Simulation summary

We ran PET-MAD, on structures that it relaxed and DFT didn't on TiScLa2Ge2 (001) (Immm) (remark: on (001), next to Ge and La) and found that its dissociative adsorption barrier of gas-phase N2 (MLIP, on MLIP-relaxed structures) is 1.01 eV, its ΔE‡(N2* dissociation, MLIP//MLIP) is 1.67 eV, its transition-state energy ETS for dissociative adsorption of N2 (ML force field for both relaxation and energies) is 1.01 eV and its MLIP energy of adjacent coadsorbed N2 fragments (MLIP-relaxed structures) is -0.04 eV. When MnCo2Ge (110) (Fm-3m) is calculated with PET-MAD, on structures that it relaxed and DFT didn't (remark: on (110), with the saddle 0.60 eV below the gas), the dissociative adsorption barrier of gas-phase N2 (MLIP, on MLIP-relaxed structures) is 0.00 eV. When the (11-20) surface of Co3Ni2Al5 (R-3m) is calculated with PET-MAD, on structures that it relaxed and DFT didn't (remark: on (11−20), nearest to Co), the dissociative adsorption barrier of gas-phase N2 (MLIP, on MLIP-relaxed structures) is 1.74 eV, the ΔE‡(N2* dissociation, MLIP//MLIP) is 2.08 eV, the transition-state energy ETS for dissociative adsorption of N2 (ML force field for both relaxation and energies) is 1.74 eV and the MLIP energy of adjacent coadsorbed N2 fragments (MLIP-relaxed structures) is 0.33 eV. We ran PET-MAD, on structures that it relaxed and DFT didn't on WTaB2 (001) (Pmmn) (remark: on the first side of (001), nearest to B) and found that its dissociative adsorption barrier of gas-phase N2 (MLIP, on MLIP-relaxed structures) is 0.62 eV. We ran PET-MAD, on structures that it relaxed and DFT didn't on Rh7Ru5 (0001) (R-3m) (remark: on the RuRh3 side of (0001), nearest to Rh and Ru) and found that its dissociative adsorption barrier of gas-phase N2 (MLIP, on MLIP-relaxed structures) is 1.44 eV, its ΔE‡(N2* dissociation, MLIP//MLIP) is 2.15 eV and its transition-state energy ETS for dissociative adsorption of N2 (ML force field for both relaxation and energies) is 1.44 eV. When Ir3RuMn2 (103) (P4/mmm) is calculated with PET-MAD, on structures that it relaxed and DFT didn't (remark: on (103), with the saddle 0.18 eV below the gas), the dissociative adsorption barrier of gas-phase N2 (MLIP, on MLIP-relaxed structures) is 0.00 eV. We ran PET-MAD, on structures that it relaxed and DFT didn't on ZnCaLi4 (10-10) (P-6m2) (remark: on the LiCa side of (10−10), with the saddle 0.84 eV below the gas) and found that its dissociative adsorption barrier of gas-phase N2 (MLIP, on MLIP-relaxed structures) is 0.00 eV. When the (100) surface of CeRh3B (Pm-3m) is calculated with PET-MAD, on structures that it relaxed and DFT didn't (remark: on the CeRh side of (100), next to Ce and Rh), the dissociative adsorption barrier of gas-phase N2 (MLIP, on MLIP-relaxed structures) is 1.31 eV, the ΔE‡(N2* dissociation, MLIP//MLIP) is 2.34 eV, the transition-state energy ETS for dissociative adsorption of N2 (ML force field for both relaxation and energies) is 1.31 eV and the MLIP energy of adjacent coadsorbed N2 fragments (MLIP-relaxed structures) is 0.84 eV.